Computed values

According to r2SCAN+rVV10, Sn₂Sr₆NSe (Fm3̄m, cubic) has an occupation n_4p per Se atom of 5.4 and a centre of gravity of the occupied Se 4p states with respect to the Fermi energy of -3.33 eV.
At the r2SCAN+rVV10 level, AlAuTe₂ (Cc, monoclinic) shows a formation energy from the elements of -0.30 eV/atom.